| Compound | Space group | System | Functional | Result |
|---|---|---|---|---|
| monoclinic Zn2HgSeTe2 | P2, no. 3 | - | PET-OMat-S (machine-learned potential) | highest Γ-point phonon frequency of the simulation cell 188.9 cm^-1 |
| AgIn2NiBiSb | C2 | - | MACE-MPA-0 (machine-learned potential) | highest Γ-point phonon frequency of the simulation cell 140.4 cm^-1; formation energy referenced to the F222 phases of AgIn2NiBi2 and AgIn2NiSb2 0.136 meV/atom |
| monoclinic GdGeO | C2/m, no. 12 | lattice fixed to that of GdSiO | SevenNet-l3i5 (machine-learned potential) | highest Γ-point phonon frequency of the simulation cell 462.3 cm^-1 |
| monoclinic HgPbS2 | C2/m, no. 12 | - | rVV10 | highest Γ-point phonon frequency of the simulation cell 225.8 cm^-1 |
| monoclinic Bi2Ba2O2Te2S | C2/m, no. 12 | - | HSE06 hybrid DFT | highest Γ-point phonon frequency of the simulation cell 528.8 cm^-1; formation energy referenced to the C2/m phases of Ba2Bi2O2S3 and Ba2Bi2O2Te3 -12.56 meV/atom |
| cubic MgSr3Ge2 | Pn-3m, no. 224 | - | PET-OMAD-S (machine-learned potential) | highest Γ-point phonon frequency of the simulation cell 155.1 cm^-1 |
| Hf3ZrS8 | Pm | - | PET-MAD-S 1.6+D3(BJ) (machine-learned potential) | highest Γ-point phonon frequency of the simulation cell 341.2 cm^-1; formation energy referenced to the R-3m phases of HfS2 and ZrS2 -0.383 meV/atom |
| monoclinic Sb2BiPTe2Se4 | Cm, no. 8 | - | rVV10 | highest Γ-point phonon frequency of the simulation cell 308.0 cm^-1 |